Calculated properties

| crystal | space group | theory | resistivity times mean free path along worst axis [×10⁻¹⁶ Ω m²] |
|---|---|---|---|
| tetragonal SnNi2Ti2Sb | I-42d | DFT (r2SCAN) | 20.3 |
| orthorhombic Li4Si2H | Cmmm | DFT (r2SCAN) | 107 |
| tetragonal Al2Pt2Pd | P4/mbm | DFT (r2SCAN) | 17.9 |
| tetragonal ordered HfIn0.5Al0.5 | P4/mmm | DFT (r2SCAN) | 13.4 |